- Rb2Mn5Te6 (rubidium manganese telluride) (Cm, no. 8): DFT (PBE) ΔEf -0.43 eV per atom
- LaPt2Al2 intermetallic (I4/mmm, no. 139): the RPA on formation and cohesion (on PBEsol's orbitals) formation energy from exact exchange plus RPA correlation (EXX+RPA) -1.13 eV per atom
- Fe3ScO6 (iron scandium oxide) (R3, no. 146): DFT (PBE) ρ 4.84 g/cm³, E_hull (compound itself excluded from the hull) 52 meV atom⁻¹, cohesive energy per atom 5.55 eV per atom
- V20B6C3 (Amm2, no. 38): DFT (r2SCAN) ΔEf -0.50 eV per atom
- low-temperature phase manganese bismuthide, transition: Curie: r2SCAN linear response, mean field MFA Curie temperature from linear-response Jij 756 K
- C2H5S2Cl9 (P1, no. 1): r2SCAN+D3 ρ 1.79 g/cm³
- TlLaP2Se6 (P21, no. 4): r2SCAN+rVV10 mean atomic volume 26.9 Å3/atom
- BaIn3S5Cl (P1, no. 1): r2SCAN+rVV10 mean atomic volume 26.4 Å3/atom